Calculated properties

crystal & space group & theory & modulus of rigidity [GPa] & elastic modulus [GPa] \\
\hline
Pd$_{8}$AuAl$_{2}$ & C2/m & r2SCAN meta-GGA & 50 & 136 \\
La$_{2}$Fe$_{2}$GaGe$_{3}$ & P1 & r2SCAN meta-GGA & 59 & 143 \\
VFeAl & Imma & r2SCAN meta-GGA & 98 & 229 \\
Zn$_{4}$Ge$_{5}$As$_{6}$Po & F$\bar{4}$3m & r2SCAN meta-GGA & 37 & 93 \\
VGa & P4/mmm & r2SCAN meta-GGA & 72 & 184 \\
Tl2YAuS3 & C2/c & r2SCAN+rVV10 & 14 & 39 \\
Mg5Cd2Fe2S10 & P-3m1 & r2SCAN+rVV10 & 28 & 73 \\
ordered Sn$_{0.5}$Ge$_{0.5}$ & C2/m & r2SCAN meta-GGA & 36 & 88 \\
nickel(III) oxide (Ni$_{2}$O$_{3}$) & R$\bar{3}$c & r2SCAN+U & 82 & 216 \\
ZrCuIn & F-43m & r2SCAN meta-GGA & 64 & 160 \\
LiYZn$_{2}$S$_{4}$ & P$\bar{3}$m1 & r2SCAN+rVV10 & 27 & 71 \\
GdBrCl & Pm & r2SCAN+rVV10 & 12 & 31 \\